First-principles data

Crystal	Space group	Method	Lowest zone-center optical phonon frequency (negative if imaginary) [cm^-1]
tetragonal intermetallic Ta3Cr4	I4/mmm	PBEsol	61.15